Computed values

crystal, symmetry, system, method, remark, result
hexagonal La3Co3Sb, "P63/m, hexagonal", -, HSE06, -, calculated energy band gap 0.00 eV
Tl2Se5, -, "(010) film, about 12 Å thick, with S for the outermost Se", r2SCAN, -, ionization potential 4.98 eV
cubic MgYCu2, "Fm-3m, cubic", "Sc(Y) defect, 1 in every 8 substituted", HSE06, -, substitution energy E_sub 0.04 eV
cubic TiRuFeGe, "F-43m, cubic", "V(Ge)^0 defect, 32 atoms/cell", PBEsol, "doubtful: the moment doesn't fit the electron count, so bands are partly filled on this k-mesh", total spin moment m_s of the cell 2.703 μ_B; largest local magnetic moment (spin contribution) 0.538 μ_B
trigonal HfTiAsP, "P-3m1, trigonal", "Ge(As) defect, 1 in every 8 substituted", PBEsol, -, substitution energy E_sub 1.00 eV
In7GaP4As4, Pmm2, "neutral In vacancy (site 2 of 4), 32-atom cell", HSE06, -, calculated max. energy gap near E_F 0.770 eV; calculated energy separation between the highest filled and lowest empty states 0.000 eV
trigonal Nb10Ge7, "P-31m, trigonal", "H(i)^0 defect, 34 atoms/cell", HSE06, -, density of states within about 0.4 eV of the Fermi energy 0.401 states/eV per atom
tetragonal Hf2Co2In, "P4/mbm, tetragonal", -, r2SCAN+rVV10, -, heat of formation -0.29 eV per atom